Computed values

At the MACE-MPA-0 (machine-learned potential) level, the (11-20) surface of Ga4BP4Sb [R3m] (3.8 Å film) shows a surface energy γ of 0.38 J/m².